{"formula": "BaPbTiSnO6", "sg": "F-43m", "xc": "MACE-MPA-0 (machine-learned potential)", "remark": "doubtful: the cell and its end members may not have kept one structure", "energy of mixing ΔE_mix (reference states: Ba2TiSnO6 and Pb2TiSnO6, both in space group Fm-3m) [meV per atom]": -7.541}